Calculated properties

compound & system & theory & result \\
\hline
pre-reactive complex for gas-phase ligand exchange between MoBr$_{4}$ and SiH$_{3}$N(CH$_{3}$)$_{2}$ to give Mo(N(CH$_{3}$)$_{2}$)Br$_{3}$ and SiH$_{3}$Br & S = 1 & ωB97X-D3(BJ) & interatomic distance R(Mo-Br) for the bond cleaved during the reaction 2.40 Å; Mayer bond index of the Mo-Br bond that the reaction cleaves 1.07; interatomic distance R(Si-N) for the bond cleaved during the reaction 1.81 Å; Mayer bond index of the Si-N bond that the reaction cleaves 0.82; Mo–N separation for the bond created by the reaction 2.33 Å; Mayer bond order (MBO) of the Mo–N bond created during the reaction 0.35 \\
MoH(O)$_{2}$Br + BH$_{3}$ → MoH$_{2}$(O)$_{2}$ + BH$_{2}$Br (gas-phase ligand exchange) & - & ωB97X-D3(BJ) & first reactant's reacting Mo–Br bond length 2.39 Å; Mayer bond order of the first reactant's reacting molybdenum–bromine bond 1.03; Mo partial charge in the first reactant (Hirshfeld scheme) 0.83 e; B–H interatomic distance for the bond undergoing reaction in the second reactant 1.20 Å; MBO of the reacting B–H bond in reactant 2 0.98; Hirshfeld (stockholder) charge of boron in the second reactant 0.18 e \\